Formula; Space group; Theory; Result
ScRhTe; F-43m; r²SCANh; "calculated smallest direct band-gap energy Eg,dir 1.28 eV; calculated energy gap including spin-orbit interaction 1.15 eV; density 7.46 g/cm³; signed distance to the hull of all other phases (positive above) -111 meV/atom"
Ge1 S8 Sn3; P-4; G0W0@r²SCAN; bandgap calculated with G0W0 3.36 eV
O4 Rh1 Ta1; P2/c; HSEsol; calculated energy band gap 2.7 eV
Hf1 Pt2 Zn1; Pmmn; r2SCAN; cell volume per atom 16 Å³ per atom